First-principles data

Q: What does r2SCAN on HSE06 geometries give for Y on Zr's site next to Y on Zr's site in HfZrO4 [Pc] (polar orthorhombic phase, Hf and Zr in alternate (001) planes, charge -1, spin 1/2, about C1 symmetry, nucleus: Hf with 7 O at 2.05 to 2.21 Å, 2.17 Å from the atom with the most spin) (remark: this charge is never the stable one)?
A: The atomic spin population (Voronoi partitioning) is -0.014 electrons.

Task: estimate the PBEsol on HSE06 geometries result for the C-C pair (C_i–C_Si) in 4H-SiC (4H polytype, charge -1, spin 1/2, on the quasi-cubic site of Si, about Cs symmetry, nucleus: Si with 4 C at 1.83 to 1.89 Å, 2.67 Å from the atom with the most spin, mean of 2 alike).
Answer: atomic spin population (Voronoi partitioning) 0.033 electrons